[r2SCAN] Pd2ScCa (space group P4/mmm): shear modulus = 31 GPa, Young's modulus = 83 GPa
[r2SCAN] ZnSrPF (space group P4/nmm): shear modulus = 38 GPa, Young's modulus = 96 GPa
[r2SCAN] thiospinel Ir2CuS4 (space group Fd-3m): shear modulus = 51 GPa, Young's modulus = 134 GPa
[r2SCAN] MoNb8Ti2 (space group C2/m): shear modulus = 42 GPa, Young's modulus = 116 GPa
[r2SCAN] GdLa2O3 (space group Immm): shear modulus = 71 GPa, Young's modulus = 182 GPa
[r²SCAN+rVV10] Ce2Rb2S5 (space group Cmce): shear modulus = 21 GPa, Young's modulus = 54 GPa
[r2SCAN] SrZr3N4 (space group R-3m): shear modulus = 141 GPa, Young's modulus = 344 GPa
[r2SCAN] Zr5GaSb3 (space group P63/mcm): shear modulus = 75 GPa, Young's modulus = 186 GPa
[r2SCAN] IrRuPr2Si2 (space group P-4m2): shear modulus = 55 GPa, Young's modulus = 136 GPa
[r²SCAN+rVV10] ordered CdTe0.75S0.25 (space group P-4m2): shear modulus = 14 GPa, Young's modulus = 38 GPa
[r²SCAN+U] NiAsO3 (space group P1): shear modulus = 49 GPa, Young's modulus = 126 GPa
[r2SCAN] Sc3SiC (space group Pm-3m): shear modulus = 94 GPa, Young's modulus = 222 GPa
[r²SCAN+rVV10] RhErSr3O6 (space group R-3c): shear modulus = 70 GPa, Young's modulus = 177 GPa
[r2SCAN] Mo3B2 (space group P4/mbm): shear modulus = 186 GPa, Young's modulus = 467 GPa
[r2SCAN] AcAl3 (space group P63/mmc): shear modulus = 38 GPa, Young's modulus = 95 GPa
[r²SCAN+rVV10] Sn2Cu2Sr (space group C2/m): shear modulus = 36 GPa, Young's modulus = 91 GPa